Sb₂Te₃, isolated sheet
functional: HSE06 hybrid DFT
VBM depth below vacuum: 5.41 eV

(112̄0) hexagonal MoNbN₂ surface in #187, 5.9 Å film
functional: PW91
DOS within ~0.2 eV of EF: 0.445 states/eV per atom

monoclinic Ga₃In₃P₂As₄ in #3, Si replacing P (Si_P), 1 in 4
functional: PET-MAD-S 1.6 (machine-learned potential)
substitutional energy: 1.42 eV

(101̄0) GaCr₂C MAX phase surface, 12.3 Å film
functional: r2SCAN meta-GGA
DOS within ~0.2 eV of EF: 0.602 states/eV per atom
degree of spin polarisation around EF: 6.88 %
max. atomic spin moment ms: 2.258 Bohr magnetons

monoclinic Ga₂Sc₂SiO₈ in #12
functional: DFT (PBEsol)
mean atomic volume: 10.6 Å³/atom

trigonal Co₂Mn in #164
functional: PET-OMat-S (machine-learned potential)
mean atomic volume: 10.2 Å³/atom

NiAsSe in P213, (001) surface, 5.9 Å film
functional: DFT (PBE)
computed band-gap energy: 0.00 eV

Ta6SnPb in Pm-3, Ge substituting for Pb, 1 in 4
functional: DFT (PBEsol)
substitutional energy: -1.73 eV

triclinic Al₂Ga₄P₅Sb in #1, neutral Ga monovacancy (V_Ga) (site 2 of 4), 24-atom cell, from the pure elements
functional: DFT (PBE)
remark: doubtful: it includes the strain energy of another functional's geometry
formation enthalpy: 3.37 eV

trigonal PbSiGe₂ in #156
functional: r2SCAN+SOC
DOS within ~0.2 eV of EF: 0.124 states/eV per atom

ReVSi₄, (100)-oriented film, about 8 Å thick ({001} on the underlying tetragonal axes)
functional: DFT (PBEsol)
computed band-gap energy: 0.00 eV

(112̄0) hexagonal ordered CaCl₁.₅Br₀.₅ surface in #187, 11.8 Å film
functional: r2SCAN meta-GGA
EA: 1.77 eV

cubic ordered Si₀.₆₂₅Ge₀.₃₇₅ in #215
functional: WC
mean atomic volume: 21.4 Å³/atom

In2Ga4P3As3 in P1, Si substituting for In (next to 1 As and 3 P), 1 in 6
functional: r2SCAN meta-GGA
lattice parameter a: 6.932 Å
b: 6.956 Å
lattice parameter c: 7.006 Å
mean distance between the dopant and its 4 nearest neighbours: 2.369 Å
atomic volume change ΔΩ/Ω0: -0.945 %

rhombohedral HfMgO₃ in #161, neutral Hf monovacancy (V_Hf), 40-atom cell, from the pure elements
functional: MACE-MPA-0 (machine-learned potential)
formation enthalpy: 15.84 eV

orthorhombic Ga₂InP₃ in #44
functional: DFT (PBEsol)
formation energy: -0.32 eV/atom